Relaxed structures from a DFT study of interstitial H near the interface of amorphous SiO2 on β-Ga2O3(010)

They can include metastable forms and reference structures, such as a clean host or a free molecule. Learned potentials proposed many of the starting structures, and made any amorphous part.

A periodic cell (Ga128HO352Si80, net moment 1 μB), relaxed in HSE06:
561
Lattice="9.5114 11.2917 0 -14.9839 11.2917 0 0 0 24.9266" pbc="T T T"
O 1.049 3.235 0.06
O -1.499 14.393 0.131
O -2.271 2.748 0.382
O -3.539 5.121 0.382
O -5.03 14.003 0.443
O -6.219 16.402 0.351
Ga -0.014 4.668 0.493
O -4.519 10.475 0.531
O 7.643 10.495 0.51
Ga -8.237 16.388 0.546
Ga -5.207 18.018 0.487
Ga -5.504 5.159 0.554
Ga -2.434 6.67 0.62
Ga -2.504 15.829 0.583
Ga -10.895 12.238 0.667
Ga 1.389 12.173 0.667
O -7.644 7.035 0.79
O 4.585 7.019 0.765
O -3.803 8.028 0.824
O -8.265 9.605 0.81
O 4.014 9.61 0.8
O -8.86 12.626 0.818
O 3.422 12.673 0.778
O -9.679 15.424 0.798
O 2.604 15.424 0.773
O -6.569 19.357 0.779
O 1.063 6.125 0.905
O -1.611 17.394 0.899
O 0.404 8.795 0.958
Ga -6.671 10.356 0.996
Ga 5.598 10.38 0.989
Ga -14.43 11.275 1.016
O -0.523 11.942 1.026
O -12.802 12.046 1
O -2.242 20.085 0.981
Ga -2.185 11.242 1.056
Ga 2.836 6.417 1.19
Ga 0.141 17.729 1.22
O -4.243 18.106 2.058
O -0.759 4.124 2.243
O -1.512 6.87 2.192
Ga 0.403 7.485 2.234
Ga -9.353 9.569 2.232
Ga 2.936 9.561 2.225
O -2.24 9.813 2.234
O -3.451 15.429 2.174
Ga -2.335 18.751 2.216
O -4.974 21.121 2.182
O -0.01 1.212 2.332
O -5.335 5.929 2.306
O 1.819 10.978 2.334
O -2.732 12.505 2.333
O 1.057 13.429 2.349
Ga -10.529 15.144 2.306
Ga 1.747 15.132 2.282
O -8.059 17.207 2.28
Ga -2.496 3.424 2.43
Ga -6.598 7.241 2.418
Ga 5.648 7.224 2.378
O 6.345 8.944 2.352
O -5.901 8.956 2.356
O -10.479 10.97 2.359
Ga -7.888 12.843 2.399
Ga 4.373 12.849 2.375
O -11.207 13.436 2.37
O -7.138 14.527 2.38
O 5.121 14.536 2.373
Ga -5.227 14.709 2.395
O 3.169 5.168 2.49
O -9.821 7.736 2.503
O 2.418 7.744 2.474
Ga -3.969 9.086 2.521
O -6.623 11.493 2.494
O 5.628 11.496 2.498
Ga -13.107 13.091 2.496
Ga -0.831 13.074 2.464
O 0.465 16.453 2.492
Ga -6.709 20.388 2.482
Ga -1.074 9.951 3.735
Ga -2.452 15.606 3.74
O -5.737 16.128 3.734
Ga -5.103 17.873 3.708
Ga -3.824 21.247 3.703
Ga -1.025 0.912 3.803
Ga 0.275 4.329 3.757
Ga -5.013 4.589 3.778
O -3.031 4.842 3.791
Ga -2.392 6.581 3.798
O 0.069 8.541 3.817
O -8.289 9.663 3.836
O 3.967 9.654 3.836
Ga -3.748 12.199 3.801
O -4.96 13.567 3.836
O -1.191 14.28 3.838
Ga -7.745 15.881 3.756
O -1.859 17.358 3.835
O -2.715 19.805 3.783
O -2.256 2.261 3.865
O 1.537 2.999 3.87
O 0.883 6.077 3.868
O -7.528 6.967 3.942
O 4.724 6.955 3.915
O -3.668 7.904 3.904
Ga -6.469 10.243 3.948
Ga 5.787 10.232 3.938
O -4.43 10.459 3.883
O 7.825 10.453 3.867
O -12.712 11.711 3.893
O -0.445 11.708 3.891
Ga -10.682 11.992 3.885
Ga 1.585 11.99 3.872
O -8.863 12.617 3.92
O 3.397 12.626 3.902
O -9.569 15.302 3.89
O 2.68 15.3 3.883
O -6.364 19.202 3.852
Ga 2.871 6.342 4.002
Ga 0.137 17.633 4.008
O -0.699 4.067 5.305
O -2.05 9.727 5.319
O -2.772 12.395 5.35
Ga -0.939 13.014 5.343
O -7.225 14.501 5.346
O -3.425 15.349 5.282
O -7.966 17.011 5.336
O -4.19 18.027 5.298
Ga -2.368 18.661 5.349
O -4.786 21.023 5.297
O -0.048 1.107 5.355
Ga -2.531 3.459 5.375
O -5.248 5.719 5.361
O -1.449 6.754 5.356
Ga 5.779 7.067 5.424
Ga 0.383 7.371 5.368
O -9.899 7.643 5.408
O 2.367 7.641 5.417
O -5.908 8.861 5.387
O 6.352 8.852 5.369
Ga -3.896 9.124 5.412
Ga -9.27 9.405 5.358
Ga 2.985 9.403 5.358
O -10.507 10.757 5.397
O 1.757 10.763 5.386
Ga -7.855 12.76 5.439
Ga 4.399 12.755 5.429
Ga -13.201 13.018 5.36
O -11.216 13.289 5.383
O 1.039 13.29 5.373
O 5.012 14.502 5.364
Ga -5.259 14.749 5.354
Ga -10.583 15.054 5.421
Ga 1.667 15.056 5.417
Ga -6.625 20.411 5.381
O 3.164 5.127 5.452
Ga -6.473 7.073 5.452
O -6.654 11.377 5.461
O 5.596 11.368 5.454
O 0.423 16.417 5.451
O -2.278 2.21 6.829
O 1.544 2.891 6.842
Ga 0.325 4.257 6.813
O -3.024 4.74 6.834
O -5.003 13.501 6.81
O -1.187 14.18 6.825
Ga -2.407 15.544 6.798
O -5.751 16.028 6.807
Ga -5.203 17.804 6.826
O -6.397 19.196 6.832
Ga -1.049 0.868 6.871
Ga -5.027 4.498 6.87
O 0.909 6.009 6.903
Ga -2.47 6.513 6.872
O -3.671 7.901 6.86
O 0.134 8.492 6.924
O -8.299 9.564 6.919
O 3.957 9.562 6.918
Ga -1.052 9.88 6.87
Ga -6.448 10.132 6.919
Ga 5.808 10.13 6.912
O -4.413 10.409 6.889
O 7.837 10.407 6.877
O -12.69 11.66 6.898
O -0.434 11.656 6.894
Ga -10.716 11.913 6.922
Ga 1.539 11.912 6.915
Ga -3.777 12.157 6.864
O -8.901 12.504 6.928
O 3.351 12.505 6.921
Ga -7.753 15.793 6.851
O -1.835 17.298 6.885
O -2.621 19.777 6.903
Ga -3.795 21.176 6.851
Ga 2.926 6.279 6.979
O -7.472 6.866 6.974
O 4.791 6.861 6.955
O -9.6 15.215 6.972
O 2.635 15.218 6.977
Ga 0.178 17.569 6.981
Ga -2.501 3.336 8.331
O -0.67 3.961 8.319
Ga -13.205 12.981 8.299
Ga -0.952 12.982 8.287
O -7.234 14.375 8.318
O 5.003 14.378 8.333
Ga -5.23 14.623 8.316
O -3.4 15.245 8.303
Ga -6.645 20.379 8.342
O -0.016 0.99 8.389
O -5.155 5.679 8.392
O -1.487 6.641 8.421
Ga 0.364 7.241 8.444
O -9.909 7.59 8.422
O 2.355 7.589 8.428
O -5.925 8.819 8.406
O 6.33 8.82 8.394
Ga -3.913 9.086 8.363
O -2.055 9.631 8.4
O -6.689 11.329 8.425
O 5.562 11.33 8.421
O -2.745 12.276 8.381
O -7.874 16.972 8.374
O -4.229 17.927 8.385
Ga -2.386 18.534 8.429
O -4.792 20.929 8.384
O 3.157 5.081 8.467
Ga -6.426 7.006 8.511
Ga 5.834 7.005 8.491
Ga -9.303 9.353 8.458
Ga 2.952 9.354 8.457
O -10.519 10.737 8.484
O 1.736 10.738 8.478
Ga -7.935 12.667 8.479
Ga 4.313 12.665 8.475
O -11.227 13.283 8.472
O 1.02 13.281 8.468
O 0.405 16.371 8.469
Ga -10.535 15.071 8.601
Ga 1.703 15.071 8.606
O -5.649 15.853 9.743
O -2.149 2.096 9.835
O 1.436 2.752 9.823
O -2.926 4.563 9.759
O -3.731 7.797 9.774
O -4.877 13.384 9.824
O -1.301 14.04 9.813
Ga -2.454 15.459 9.842
O -6.462 19.093 9.753
Ga -0.979 0.739 9.943
Ga 0.286 4.173 9.851
Ga -4.884 4.357 9.877
O 0.902 5.89 9.932
Ga -2.536 6.383 9.909
Ga -6.459 10.134 9.865
Ga 5.792 10.136 9.86
O -4.435 10.357 9.866
O 7.813 10.358 9.861
Ga -3.708 12.025 9.935
Ga -7.601 15.648 9.861
O -1.85 17.18 9.925
Ga -5.268 17.678 9.882
Ga -3.819 20.992 9.947
Ga 2.9 6.288 9.974
O -7.47 6.876 9.997
O 4.797 6.875 9.983
O -0.051 8.223 10.034
O -8.316 9.598 9.983
O 3.937 9.601 9.983
Ga -1.079 9.693 9.959
O -12.712 11.471 9.977
O -0.46 11.463 9.978
Ga -10.788 11.985 9.966
Ga 1.462 11.983 9.96
O -8.965 12.492 10.004
O 3.283 12.491 10.001
Ga 0.147 17.576 9.975
O -2.807 19.51 10.021
O -9.446 15.403 10.059
O 2.782 15.402 10.071
O -7.11 14.374 11.21
O 5.126 14.381 11.227
Ga -2.517 3.187 11.306
O 3.505 5.048 11.335
O -9.876 7.542 11.326
O 2.391 7.542 11.332
Ga -4.122 8.735 11.318
Ga -13.219 12.911 11.271
Ga -0.971 12.907 11.262
Ga -5.245 14.467 11.3
O 0.747 16.339 11.339
Ga -9.656 17.022 11.338
Ga -6.856 20.033 11.297
O -0.642 3.812 11.432
Ga -6.946 5.736 11.359
O -5.015 5.711 11.382
O -2.353 9.572 11.4
O 0.866 13.149 11.405
O -11.381 13.151 11.413
O -3.377 15.094 11.426
O -7.722 16.997 11.366
O -5.088 20.871 11.389
O -5.935 9.16 11.506
O 6.315 9.164 11.5
O -6.83 11.405 11.485
O 5.418 11.411 11.485
O 0.059 0.809 11.601
Ga -9.189 9.193 11.588
Ga 3.066 9.198 11.59
O -2.676 12.097 11.595
Ga -7.992 12.843 11.55
Ga 4.249 12.843 11.552
Ga -2.158 18.432 11.648
O -2.401 6.155 11.709
Ga 0.598 7.146 11.656
O -5.117 17.458 11.685
O -10.641 10.351 11.839
O 1.611 10.353 11.842
Ga -11.534 14.795 12.185
Ga 0.712 14.788 12.181
Si -3.842 6.224 12.477
Si -2.26 10.757 12.503
O -1.092 14.428 12.544
Si -6.554 17.523 12.462
Si -4.995 22.047 12.501
O 1.646 3.144 12.551
Si -6.689 10.169 12.576
Si 5.564 10.173 12.573
O -0.059 8.475 12.728
O -2.806 19.765 12.72
Si 0.303 4.117 12.781
O 0.607 5.662 12.766
O -4.123 7.751 12.844
Si -2.433 15.401 12.776
O -2.134 16.947 12.76
O -6.845 19.049 12.822
O -2.423 2.314 12.899
O -12.964 11.049 12.875
O -0.717 11.049 12.875
O -5.162 13.605 12.901
O -8.089 9.545 12.978
O 4.166 9.55 12.98
Si -11.722 9.919 12.995
Si 0.53 9.924 12.997
O -9.05 12.842 12.985
O 3.178 12.842 12.979
O -7.156 6.248 13.119
O 5.146 6.255 13.094
O -3.221 10.437 13.715
O -10.359 15.044 13.704
O 1.862 15.035 13.717
O -5.951 21.718 13.715
O -3.767 5.254 13.756
O -5.818 10.651 13.819
O 6.439 10.654 13.815
O -6.472 16.571 13.757
O -0.382 3.466 14.083
O -3.113 14.745 14.078
Si -9.231 13.836 14.19
Si 2.99 13.821 14.195
Si -1.717 2.562 14.306
Si -4.455 13.854 14.309
Si -10.398 16.687 14.287
Si 1.81 16.674 14.316
O -11.225 9.962 14.532
O 1.022 9.977 14.537
O 4.336 14.545 14.616
O -7.888 14.572 14.596
O 3.037 5.559 14.739
Si -4.472 10.878 14.666
Si 7.785 10.879 14.663
O 0.268 16.827 14.802
O -1.438 1.127 15.02
Si -3.963 4.248 14.99
O -4.193 12.418 15.031
Si -6.681 15.565 14.992
O -2.653 3.396 15.316
O -5.376 14.706 15.318
O -9.901 13.101 15.433
O 2.31 13.074 15.426
O -6.73 5.423 15.572
O 1.303 7.48 15.574
O -9.442 16.732 15.555
O -1.452 18.768 15.612
Si -11.027 9.091 15.874
Si 1.225 9.089 15.866
Si 2.369 6.329 16.012
O -4.586 9.937 15.958
O 7.664 9.952 15.963
Si -0.4 17.611 16.071
O -4.304 5.024 16.351
O -5.247 7.419 16.404
O -7.03 16.329 16.362
O -7.972 18.731 16.414
O -9.623 9.545 16.527
O 2.623 9.543 16.531
O -7.097 9.266 16.604
O 5.151 9.281 16.602
Si -8.352 17.198 16.65
Si -5.624 5.886 16.65
O -8.656 7.107 16.74
O 3.617 7.114 16.692
Si -5.534 8.942 16.803
Si 6.714 8.962 16.809
Si 1.859 13.26 16.95
O 1.716 5.24 17.037
O -12.149 9.441 16.984
O 0.098 9.41 16.982
O -11.867 12.756 17.04
O 0.33 12.762 17.035
Si -10.35 13.293 16.956
O -1.076 16.539 17.106
Si -8.46 8.657 17.188
Si 3.793 8.653 17.176
O 1.976 14.813 17.396
O -10.281 14.853 17.388
O 2.765 12.393 17.968
O -9.403 12.47 17.973
O -6.128 5.56 18.156
O -8.88 16.888 18.151
O 0.806 1.825 18.263
O -1.738 1.933 18.25
O -1.935 13.118 18.332
O -5.284 9.068 18.373
O 6.945 9.104 18.381
Si -12.649 12.662 18.447
O 5.212 13.079 18.399
O -4.465 13.291 18.4
O -0.518 5.308 18.467
Si 1.094 5.43 18.54
O 8.873 10.848 18.529
O -3.403 10.86 18.524
Si -0.41 12.64 18.464
Si -12.305 9.648 18.583
Si -0.045 9.622 18.582
O -7.009 13.271 18.552
Si -1.612 16.72 18.648
Si -9.723 15.628 18.711
Si 2.581 15.565 18.712
O -3.22 16.612 18.745
O -8.572 8.626 18.807
O 3.671 8.577 18.794
Si -0.497 1.129 18.88
O -2.914 4.142 18.908
O 1.543 6.927 18.917
Si -3.233 12.415 18.947
Si -3.015 2.533 19.023
O -0.465 11.122 18.952
O -12.693 11.155 18.966
O -1.128 18.211 18.981
O -3.973 19.947 19.026
O -1.191 8.604 19.052
Si 3.77 12.926 19.119
Si -8.48 13.035 19.177
Si -5.697 13.877 19.256
O 1.3 9.393 19.445
Si -4.377 9.882 19.391
Si 7.85 9.922 19.398
O -5.526 15.475 19.364
Si -1.754 5.102 19.489
O -10.968 9.392 19.451
O -11.895 13.619 19.496
O 0.384 13.565 19.513
O 3.432 14.463 19.537
Si -9.908 8.191 19.623
Si 2.323 8.155 19.598
O -8.916 14.543 19.598
O 1.58 4.423 19.723
O 1.427 16.017 19.738
O -10.913 16.101 19.685
O -1.075 15.693 19.786
O -2.451 6.495 19.869
Si -4.384 16.5 19.864
O -5.135 17.893 20.086
Si -2.156 8.037 20.188
Si -4.889 19.463 20.244
Si 2.964 3.755 20.258
O -3.542 8.823 20.255
Si 0.292 14.987 20.291
O -6.326 20.158 20.284
O -5.283 10.743 20.405
O 6.939 10.832 20.367
O 3.696 11.942 20.384
O -8.57 12.024 20.418
O -0.594 1.198 20.509
O -3.291 12.397 20.58
O 6.514 13.431 20.602
O -1.123 4.461 20.834
O -5.696 13.314 20.776
O -9.594 7.82 21.147
O 2.615 7.759 21.121
Si 7.422 12.191 21.136
Si -4.773 12.062 21.221
O -3.694 16.121 21.293
O -1.485 8.222 21.643
O -4.178 19.862 21.634
Si 3.011 11.616 21.821
Si -9.267 11.691 21.845
O 1.503 12.18 21.827
O -10.772 12.258 21.843
O -11.797 14.721 21.826
O 0.503 14.65 21.857
O 3.206 10.045 22.127
O -9.064 10.12 22.146
Si -1.015 4.224 22.396
Si 2.877 8.518 22.521
Si -9.384 8.594 22.543
O 7.277 12.021 22.684
O -0.34 2.829 22.782
O -4.854 11.795 22.76
Si -11.581 13.348 22.76
Si 0.71 13.262 22.761
O -2.966 14.147 22.848
Si -3.85 15.491 22.755
O 3.822 12.432 22.946
O -5.432 15.115 22.945
O -2.518 4.219 23.027
O -8.445 12.489 22.977
O -0.814 12.717 22.972
O -13.105 12.807 22.972
O -0.089 5.335 23.157
O 4.136 7.702 23.184
O -8.128 7.789 23.234
Si -1.831 8.556 23.169
Si -4.611 19.996 23.167
H -0.556 6.179 23.35
O -3.377 9.102 23.377
O -6.152 20.59 23.355
O -10.695 8.437 23.47
O 1.593 8.366 23.492
Si 0.707 2.166 23.83
O -0.791 9.624 23.758
O -4.643 18.555 23.834
Si -1.949 13.392 23.858
O -3.581 20.99 23.907
O -1.719 7.162 23.976
O -5.861 6.296 24.053
O -3.556 16.299 24.122
O -8.587 17.532 24.057
Si 5.316 7.402 24.215
Si -6.94 7.454 24.24
O -10.936 13.541 24.195
O 1.348 13.471 24.196
O 4.883 14.401 24.21
O 6.246 8.779 24.288
Si -3.174 3.782 24.411
O -5.989 8.82 24.359
Si 0.712 9.4 24.442
Ga 7.467 12.264 24.433
Si -7.943 12.838 24.422
Si 4.336 12.858 24.369
O -7.452 14.405 24.383
Si -5.954 15.006 24.444
O -0.162 0.9 24.487
Si -11.545 9.446 24.468
O 1.536 10.745 24.458
O -10.731 10.799 24.478
Ga -4.757 12.227 24.479
O -2.864 12.176 24.523
Si -4.391 9.054 24.609
Si -7.165 20.383 24.568
O -6.621 11.908 24.773
O 5.633 11.924 24.767
